| compound | space group | case | theory | remark | result | measured |
|---|---|---|---|---|---|---|
| tetragonal Ca1 O6 V2 | P4/mmm | - | LDA | doubtful: it includes the strain energy of another functional's geometry | enthalpy of formation -2.89 eV/atom | Ca1 O6 V2 (C2/m): formation enthalpy = -2329.3 kJ/mol (single crystal, 298 K) |
| monoclinic Al5 As2 Sb3 | C2 | - | MACE-MPA-0+D3(BJ) (machine-learned potential) | - | Debye temperature (elastic) 294.2 K | - |
| rhombohedral Al1 Ba2 Ir1 | R3m | - | HSE06 | - | enthalpy of formation -0.42 eV/atom | - |
| tetragonal Ni2 Pt5 | I4/mmm | +1% uniaxial strain along [110] | MEAM (force field) | - | strain energy 0.712 meV per atom; longitudinal stress in uniaxial tension (+) or compression (−) 1.655 GPa | - |
| rhombohedral Pd6 Se1 | R-3m | - | PET-OMat-S (machine-learned potential) | without LO-TO splitting | highest optical phonon frequency at Γ 212 1/cm | - |
| monoclinic Br4 I1 Tl5 | C2/m | +3% biaxial strain in the (001) plane, other dimensions held | evGW0@PBEsol | - | calculated minimum direct energy gap 3.519 eV | - |
| Fe2Cr3O12 | P21/c | - | HISS | not the ground state | mean atomic volume 14.6 A^3/atom | - |
| monoclinic La8 S1 Se1 Te4 W2 | C2/m | on the lattice of La8Sb2Te4SeS | PBEsol | - | DOS within ~0.4 eV of EF 0.869 states/eV per atom; VRH shear modulus G 24.51 GPa; aggregate Young's modulus Y (VRH) 63.27 GPa; isotropic Poisson ratio (VRH) 0.291; polycrystalline longitudinal elastic wave velocity vl 3.448 km/s; transverse acoustic velocity vT in polycrystalline form 1.873 km/s | - |
| orthorhombic Ag1 Ca2 Cu3 Ni6 | Imm2 | +1.5% uniaxial strain along [001] | r2SCAN | - | mean atomic volume 14.4 A^3/atom | - |
| MgSnSeTe | P3m1 | - | SCAN | doubtful: it includes the strain energy of another functional's geometry | enthalpy of formation -0.57 eV/atom | - |
| Ca3SnF2 | Cmcm | at 1.5 GPa | PBEsol | doubtful | effective mass of electrons 0.48 m₀ | - |
| hexagonal Al6 Ga2 Mn1 | P-62c | - | HSE06 | - | calculated energy gap 0.00 eV | - |
| Co2CuAl3 | P4/mmm | +1.5% biaxial strain in the (100) plane | HSE06 | - | DOS within ~0.2 eV of EF 0.258 states/eV per atom; strain energy 4.425 meV per atom; average in-plane stress (σxx + σyy)/2 (tensile > 0) 4.277 GPa | - |
| ZrNb2MoS8 | Imm2 | - | LDA | doubtful: it includes the strain energy of another functional's geometry | enthalpy of formation -1.28 eV/atom | - |
| CuAu-ordered InAlAs2 | P-4m2 | at 2 GPa | PBE0@PBE | - | calculated minimum direct energy gap 2.224 eV | - |
| Cs2SnF6 | Fm-3m | - | PBEsol | - | VRH shear modulus G 6.30 GPa; aggregate Young's modulus Y (VRH) 16.52 GPa; elastic stiffness constant C11 22.97 GPa; elastic stiffness constant C12 10.41 GPa; elastic stiffness constant C44 6.31 GPa | - |